Calculations on the (110) surface of Sc3AlN (Pm-3m) with DFT (r2SCAN) yield a WF of 2.7 eV.
Calculations on the (100) facet of half-Heusler MgPtSb with DFT (r2SCAN) yield a WF of 4.5 eV.
Calculations on the (112) facet of Al2 Pt5 Y1 (I4/mmm, no. 139) with DFT (r2SCAN) yield a WF of 4.3 eV.
With DFT (r2SCAN), we obtain for the (102) facet of FeB-type MnB a WF of 4.6 eV.
Calculations on the (010) facet of B1 Pd3 (Pnma, no. 62) with DFT (r2SCAN) yield a WF of 4.3 eV.
With r2SCAN+rVV10, we obtain for the (211) facet of bcc Fe (Im-3m, no. 229) a WF of 4.1 eV. Measurements on Fe (β, Im-3m) find a work function of 4.62 eV (flagged relatively uncertain, photoemission).
Calculations on the (0001) facet of Co2 Fe1 Sc1 (R-3m, no. 166) with DFT (r2SCAN) yield a WF of 3.1 eV.
With DFT (r2SCAN), we obtain for the (221) facet of N1 Zr4 (Cmce, no. 64) a WF of 3.7 eV.
Calculations on the (110) facet of Ru2 Ta1 (I4/mmm, no. 139) with DFT (r2SCAN) yield a WF of 4.5 eV.
With DFT (r2SCAN), we obtain for the (310) surface of NdCd6 (I4/mmm) a WF of 3.7 eV.
Calculations on the (10-14) facet of C2 Ta1 V1 (R-3m, no. 166) with DFT (PBEsol) yield a WF of 4.0 eV.
With DFT (r2SCAN), we obtain for the (100) surface of Tb4N3 (I4/mmm) a WF of 2.2 eV.
Calculations on the (111) surface of Pd4Cu3 (C2/m) with DFT (r2SCAN) yield a WF of 5.0 eV.
Calculations on the (211) surface of TiV6Ge (Pm-3) with DFT (r2SCAN) yield a WF of 3.9 eV.
With DFT (r2SCAN), we obtain for the (114) facet of Ir3 Ti4 W1 (I4/mmm, no. 139) a WF of 4.6 eV.
Calculations on the (211) facet of Ca1 Gd1 Hg2 (Fm-3m, no. 225) with DFT (r2SCAN) yield a WF of 3.2 eV.
With DFT (r2SCAN), we obtain for the (001) facet of Hg6 Tl1 (P4/mmm, no. 123) a WF of 4.2 eV.
With DFT (r2SCAN), we obtain for the (110) facet of Co1 Fe5 (P4/mmm, no. 123) a WF of 4.9 eV.
With r2SCAN+rVV10, we obtain for the (011) surface of KBa4O5 (Immm) a WF of 3.2 eV.
With DFT (r2SCAN), we obtain for the (112) facet of Ge1 Pd5 Sb1 (P4/mmm, no. 123) a WF of 4.8 eV.
Calculations on the (021) facet of Ag3 Al5 Ba1 (Cmcm, no. 63) with DFT (r2SCAN) yield a WF of 3.4 eV.
Calculations on the (0001) facet of In3 Sc3 Zr2 (P63/mcm, no. 193) with DFT (r2SCAN) yield a WF of 3.5 eV.
Calculations on the (111) facet of L21 Fe2TiSn with DFT (r2SCAN) yield a WF of 4.5 eV.
With DFT (r2SCAN), we obtain for the (301) facet of Ir8 Mn1 (I4/mmm, no. 139) a WF of 5.4 eV.
With DFT (r2SCAN), we obtain for the (211) facet of Mg1 Ru4 Sc3 (Im-3m, no. 229) a WF of 3.4 eV.
Calculations on the (100) facet of Co1 Ga2 Y1 (Cmmm, no. 65) with r2SCAN+rVV10 yield a WF of 4.3 eV.
Calculations on the (011) facet of In4 La3 Mg7 (Immm, no. 71) with r2SCAN+rVV10 yield a WF of 3.5 eV.
Calculations on the (31-2) facet of Al8 W3 (C2/m, no. 12) with DFT (r2SCAN) yield a WF of 4.6 eV.
Calculations on the (212) facet of Mg4 Pd1 Y1 (Pmma, no. 51) with DFT (r2SCAN) yield a WF of 3.7 eV.
With r2SCAN+rVV10, we obtain for the (10-1) facet of Er3 Te2 Tl1 (C2/m, no. 12) a WF of 3.7 eV.
With DFT (r2SCAN), we obtain for the (116) facet of Al5 Co2 Ta1 (I4/mmm, no. 139) (no spin) a WF of 4.4 eV.
Calculations on the (11-24) surface of SrNi2Ge (P63/mmc) (no spin) with DFT (r2SCAN) yield a WF of 3.3 eV.